First-principles data

When orthorhombic MnCo (No. 51) (pressurized to 4 GPa) is calculated with SOGGA, the frequency of the lowest Γ-point optical mode (negative values denote imaginary frequencies) is 165.9 cm⁻¹. We ran MACE-MPA-0 (machine-learned potential) on monoclinic ordered Cs1.5Rb0.5AuAs (No. 6) (remark: doubtful: it relaxed to a cell whose proportions differ from the given one's by over 8%; without LO-TO splitting) and found that its highest optical phonon frequency at Γ is 196 cm⁻¹. We ran PBEsol+SOC on Rb2Na2SeTe (P4mm) and found that its theoretical E_g (direct) is 1.653 eV. We ran rVV10 on monoclinic YBr3 (No. 12) and found that its mean atomic volume is 34.4 Å³/atom. When orthorhombic Mo2Ru3Ag3 (No. 38) is calculated with MACE-MPA-0 (machine-learned potential), the formation energy is 0.41 eV/atom. We ran DFT-PBEsol on hexagonal Ba2Zn2Sb2O (No. 194) (remark: doubtful) and found that its lattice thermal conductivity (κ_xx + κ_yy + κ_zz)/3 at 300 K is 3.153 W/(m K), its lattice contribution to the thermal conductivity normal to the c axis at 300 K is 3.435 W/(m K), its κ_L along the c axis at 300 K is 2.590 W/(m K) and its average κ_L at 300 K (isotopically pure) is 3.184 W/(m K). We ran PBEsol+U on orthorhombic ordered Ta0.5Nb0.5VO5 (No. 38) (remark: without LO-TO splitting) and found that its highest optical phonon frequency at Γ is 981 cm⁻¹. We ran DFT-HSE06 on 3R-YCuO2 and found that its theoretical E_g (direct) is 4.046 eV. We ran AM05 on CuAu-ordered Ga0.5Al0.5N (pressurized to 5 GPa) and found that its theoretical energy band gap is 3.00 eV. When hexagonal ScBr2I (No. 194) (at the lattice parameters of TlBr2I) is calculated with MACE-MPA-0 (machine-learned potential), the frequency of the lowest Γ-point optical mode (negative values denote imaginary frequencies) is -155.8 cm⁻¹. We ran r2SCAN+rVV10 on Sc7GaN8 (Cmmm) (on the lattice of Sc7InN8) and found that its theoretical E_g (direct) is 0.704 eV. We ran M06-2X on trigonal ordered Mg0.125Hg0.25Zn0.625Se (No. 156) (at the lattice parameters of MgHg2Zn5S8) and found that its theoretical energy band gap is 4.21 eV. When B20 RuGe (P213) is calculated with DFT-r2SCAN, the mean atomic volume is 14.3 Å³/atom. We ran PET-MAD-S 1.6 (machine-learned potential) on monoclinic ordered AcLuTe2.5S0.5 (No. 8) (-1.6% (010) biaxial strain) and found that its strain energy is 5.471 meV/atom and its mean biaxial stress (tension positive) is -1.688 GPa. When tetragonal K2MnI5Br (No. 107) is calculated with DFT-HSE06, the formation energy is -1.03 eV/atom. We ran DFT-HSE06 on rock-salt CaO (Fm-3m) (+1.6% uniaxial strain along [110]) and found that its theoretical energy band gap is 5.26 eV. As measured, unstrained CaO (Fm-3m) has a band gap of 7.03 eV.